First-principles data

Within PBEsol on r²SCAN+rVV10 geometries, Ruddlesden-Popper Ba4Ti3O10 ((001) film at -2% biaxial strain, space group Fmm2, the ideal Ruddlesden-Popper cell's axes a ≤ b) (remark: not checked against measurements) is found to have an average a-axis dynamical effective charge of oxygen of -3.24 e, a site-averaged b-axis Born effective charge of oxygen of -3.24 e and an avg. O Born effective charge (BEC, cc component) of -2.88 e.
a Ruddlesden-Popper Sr₄Ti₃O₁₀ supercell (2 f.u.) containing 1 La and 1 Na on the Sr sublattice (most stable ordering found, fully relaxed to zero stress, space group P1, a ≤ b in the undistorted Ruddlesden-Popper cell) was studied in PBEsol on r²SCAN+rVV10 geometries (remark: not checked against measurements; the Ruddlesden-Popper cell can't hold tilts that may lower it), where its average a-axis dynamical effective charge of oxygen equals -3.07 e, its site-averaged b-axis Born effective charge of oxygen equals -3.06 e and its avg. O Born effective charge (BEC, cc component) equals -2.78 e.
the perovskite modification of GdScO₃ (Pnma phase, (110) film biaxially strained by -2%, pseudocubic setting with a ≤ b) was studied in PBEsol on r²SCAN+rVV10 geometries (remark: not checked against measurements), where its average a-axis dynamical effective charge of oxygen equals -2.71 e, its site-averaged b-axis Born effective charge of oxygen equals -2.71 e and its avg. O Born effective charge (BEC, cc component) equals -2.50 e.
Within PBEsol on r²SCAN+rVV10 geometries, perovskite-phase BaTiO₃ with 1 lanthanum and 1 sodium co-substituted for barium in every 8 formula units (most favorable arrangement found, cell and ions relaxed, space group Cm (No. 8), referred to pseudo-cubic axes a ≤ b ≤ c) (remark: not checked against measurements) is found to have an average a-axis dynamical effective charge of oxygen of -3.12 e, a site-averaged b-axis Born effective charge of oxygen of -3.05 e and an avg. O Born effective charge (BEC, cc component) of -3.05 e.
a perovskite cell of 8 BaTiO₃ units with co-substitution of 3 Ba by Y and 3 Ti by Al (single quasirandom supercell with P1 symmetry at zero stress, pseudocubic axes a, b, c from shortest to longest) was studied in PBEsol on r²SCAN+rVV10 geometries (remark: not checked against measurements), where its average a-axis dynamical effective charge of oxygen equals -2.79 e, its site-averaged b-axis Born effective charge of oxygen equals -2.84 e and its avg. O Born effective charge (BEC, cc component) equals -2.81 e.
Within PBEsol on r²SCAN+rVV10 geometries, perovskite CaTiO3 with 6 Ba for Ca and 6 Hf for Ti in 8 formula units (one quasi-random cell, stress-free, space group P1, pseudocubic axes a ≤ b ≤ c) (remark: not checked against measurements) is found to have an average a-axis dynamical effective charge of oxygen of -2.89 e, a site-averaged b-axis Born effective charge of oxygen of -2.89 e and an avg. O Born effective charge (BEC, cc component) of -2.77 e.